Computed values

DFT-r2SCAN predicts that MgMn4Se2Te3 in I-4m2 has a D_calc of 4.388 g cm⁻³, a mean nearest-neighbour distance of 2.665 Å, a lattice parameter a of 4.394 Å, a c-axis length of 30.76 Å and an avg. NN distance at the Mn site (4 neighbors) of 2.706 Å.
PET-OMat-S (machine-learned potential) gives InGa6P5As2 in R3m, #160 (-2.25% uniaxial strain parallel to [11-20]) (remark: without LO-TO splitting) a maximum zone-center phonon frequency (no LO-TO splitting) of 365 cm-1.